Simulation summary

## Mg2SiO4 in P-3m1, #164, (0001) biaxial strain, ε = +1%
DD-RSH-CAM results
computed E_gap: 9.08 eV
expt.: unstrained Mg2SiO4 (forsterite, Pnma): band gap 8.8 eV

## Rb4AlGa3Si2Ge2 in Imm2
DFT (r2SCAN) results
minimum optical phonon frequency ω_min at the Γ point (imaginary modes negative): 46.26 1/cm